Computed values

HSE06 gives a Pt substitutional on Ga (Pt_Ga) in GaP (ground-state structure at each charge state q) (remark: the spin is unsure; it may have changed its form; not checked against measurements) a defect level E(+1/0) − Ev in the most stable orientation, uniaxially stressed along [110] to +1% strain of 0.359 eV.